## Zr2VCoH6 (Amm2), (010) surface, 3.6 Å film
DFT-PBE results
net moment: 0.2 μB/atom

## HfFe₂O₄ (Fd-3m, #227)
DFT (LDA) results
net moment: 1.1 μB/atom

## PdCo(10-10) (R-3m, #166), t_film = 3.8 Å
DFT-PBE results
net moment: 1.2 μB/atom

## FeRbS₂(001) (C2/c, #15), t_film = 7.2 Å
DFT-PBEsol results
net moment: 0.6 μB/atom